K2PtRh2O6 (space group C2/m, monoclinic) / HSE06 / calculated electronic band gap 3.17 eV
Cu2Au4Ge (space group Cmmm, orthorhombic) / HSE06 / calculated electronic band gap 0.00 eV
Cu2VO3(PO4) (space group Cm) / HSE06 / calculated electronic band gap 3.60 eV
Sc12C5N (space group C2/m, monoclinic) / r2SCAN / calculated electronic band gap 0.00 eV